Computed values

LDA predicts that monoclinic Mg2 Pb3 S8 Sn3 (Cm) (remark: doubtful: it includes the strain energy of another functional's geometry) has an E_form of -0.91 eV atom⁻¹.

optB86b-vdW predicts that TaNi3 (P63/mmc) (remark: doubtful: it includes the strain energy of another functional's geometry) has an E_form of -0.36 eV atom⁻¹.